Calculated properties

| Compound | Case | Method | Remark | Result |
|---|---|---|---|---|
| an adlayer of Me-amd on Al-terminated Ni2Al3(10-11) | 1.21 nm² cell, Me-amd: N,N'-dimethylacetamidinate | optB88-vdW//rev-vdW-DF2 | not checked against measurements | average formation energy per adsorbate at a coverage of 0.8 nm⁻², relative to gas-phase CH4, NH3 and H2 1.67 eV; average formation energy per adsorbate at a coverage of 1.7 nm⁻², relative to gas-phase CH4, NH3 and H2 1.69 eV; average formation energy per adsorbate at a coverage of 2.5 nm⁻², relative to gas-phase CH4, NH3 and H2 1.75 eV; average formation energy per adsorbate at a coverage of 3.3 nm⁻², relative to gas-phase CH4, NH3 and H2 1.99 eV; average formation energy per adsorbate at a coverage of 4.1 nm⁻², relative to gas-phase CH4, NH3 and H2 2.61 eV |
| C adatoms on Al/Cu-terminated η2-CuAl(001), axes b < c < a | surface cell area 1.23 nm² | rev-vdW-DF2 | not checked against measurements; the surface itself rearranges | average formation energy per adsorbed species at 8.1 per square nanometre, relative to CH4 and H2 in the gas phase 2.27 eV; average formation energy per adsorbed species at 10.6 per square nanometre, relative to CH4 and H2 in the gas phase 2.58 eV |